DFT results

GGA-PBEsol predicts that orthorhombic MgCd<sub>3</sub>Se<sub>2</sub>Te<sub>2</sub> (No. 38) (remark: doubtful) has a direction-averaged optical dielectric constant of 7.569 and an isotropically averaged refractive index n(λ → ∞) of 2.751.
r²SCAN gives monoclinic Sc<sub>4</sub>Se<sub>4</sub>TeS (No. 12) (remark: doubtful) a direction-averaged optical dielectric constant of 9.005 and an isotropically averaged refractive index n(λ → ∞) of 3.001.
N12 predicts that monoclinic ScSbSe<sub>3</sub> (No. 11) (remark: doubtful) has a direction-averaged optical dielectric constant of 13.07 and an isotropically averaged refractive index n(λ → ∞) of 3.615.
GGA-PBEsol predicts that Li2Ag2SeS (Pm) (remark: doubtful) has a direction-averaged optical dielectric constant of 7.114 and an isotropically averaged refractive index n(λ → ∞) of 2.667.
GGA-PBEsol predicts that RbTlSiSe3 (P1) has a direction-averaged optical dielectric constant of 6.089 and an isotropically averaged refractive index n(λ → ∞) of 2.468.
AM05 gives orthorhombic Mg<sub>2</sub>SiTe<sub>2</sub>Se<sub>2</sub> (No. 42) a direction-averaged optical dielectric constant of 5.725 and an isotropically averaged refractive index n(λ → ∞) of 2.393.
LDA+U predicts that monoclinic MgZnCd<sub>2</sub>Te<sub>4</sub> (No. 6) (remark: doubtful) has a direction-averaged optical dielectric constant of 7.850 and an isotropically averaged refractive index n(λ → ∞) of 2.802.
r²SCAN gives tetragonal NaAgC<sub>2</sub> (No. 123) a direction-averaged optical dielectric constant of 3.882 and an isotropically averaged refractive index n(λ → ∞) of 1.970.
GGA-PBEsol gives MgZn4SeTe4 (Imm2) (+2.4% uniaxial strain along [001], other dimensions held) (remark: doubtful) a direction-averaged optical dielectric constant of 8.108 and an isotropically averaged refractive index n(λ → ∞) of 2.848.
r²SCAN gives ordered Ga0.25Al0.25In0.5N (Pc) a direction-averaged optical dielectric constant of 5.931 and an isotropically averaged refractive index n(λ → ∞) of 2.436.
r²SCAN predicts that orthorhombic CaMg<sub>2</sub>CdO<sub>4</sub> (No. 65) has a direction-averaged optical dielectric constant of 3.700 and an isotropically averaged refractive index n(λ → ∞) of 1.924.
r²SCAN predicts that orthorhombic Be<sub>4</sub>TeSe<sub>3</sub> (No. 38) has a direction-averaged optical dielectric constant of 5.702 and an isotropically averaged refractive index n(λ → ∞) of 2.388.
EV93 gives monoclinic Mg<sub>6</sub>TeS<sub>5</sub> (No. 6) a direction-averaged optical dielectric constant of 3.985 and an isotropically averaged refractive index n(λ → ∞) of 1.996.
GGA-PBEsol predicts that rhombohedral Rb<sub>2</sub>KAu<sub>3</sub>Bi<sub>2</sub> (No. 166) (P = 3 GPa) (remark: doubtful) has a direction-averaged optical dielectric constant of 15.05 and an isotropically averaged refractive index n(λ → ∞) of 3.880.
r²SCAN gives rhombohedral InGa<sub>3</sub>N<sub>4</sub> (No. 160) (remark: doubtful) a direction-averaged optical dielectric constant of 6.297 and an isotropically averaged refractive index n(λ → ∞) of 2.509.
LDA gives cubic SrHfF<sub>6</sub> (No. 225) a direction-averaged optical dielectric constant of 1.897, an isotropically averaged refractive index n(λ → ∞) of 1.377 and a n<sub>e</sub> − n<sub>o</sub> of 0.000.